With r2SCAN+rVV10 with HSE06 band edges, we obtain for iridium (001) on α-silicon nitride-structured silicon nitride (0001) an electron barrier height of 4.22 eV.